1. HfSiO4 (I41/amd), Al on Si's site next to Ti on Hf's site, charge +2, spin 3/2, about C1 symmetry, nucleus: O with 1 Al at 1.79 Å and 1 Ti at 1.97 Å, 2.81 Å from the atom with the most spin: HSE06 oxygen-17 hyperfine interaction tensor eigenvalue closest to zero 3.74 MHz, intermediate-magnitude principal value of the ¹⁷O hyperfine tensor 11.7 MHz, ¹⁷O HFC principal value Aii (greatest in magnitude) -90.1 MHz, A_iso^core(¹⁷O) 31.9 MHz
2. P_Se in free-standing monolayer 2H-WSe₂ under 2% biaxial tensile strain: r2SCAN+rVV10 (remark: not checked against measurements) formation energy when neutral (from black P and solid Se) 1.44 eV
3. amorphous HfO₂ with 6.7 OH/nm², band of the Hf-Cl stretch of Cl bonded to Hf (mixed with the antisymmetric Hf-O stretch of OH bonded to two Hf; one mode per cell) at the reacting site after the step O-H* + HfCl4 → O-HfCl3* + HCl, 1.2 nm² cell: rev-vdW-DF2 (remark: one small patch, and a learned potential made the glass; the product may have lower forms) mean length of the bonds involved in the stretch 2.358 angstrom
4. N diffusion along the coincidence interface of Cu(111) with N-terminated wurtzite AlN(000-1), matched at 13:9 surface cells, rotated by 13.9°, AlN strained by -2.2% and -2.2%: RPBE (remark: the same calculation in r2SCAN missed its lab check; an idealized interface; the cell's two interfaces act on each other across the thin layer) activation enthalpy of diffusion in the [1̄01] direction, including any defect formation enthalpy 0.55 eV, activation enthalpy of diffusion in the [12̄1] direction, including any defect formation enthalpy 0.55 eV, activation energy in the easiest direction minus the bulk value -0.31 eV, ΔQ + E_seg for the direction of lowest activation energy, with ΔQ = Qgb − Q_bulk -0.82 eV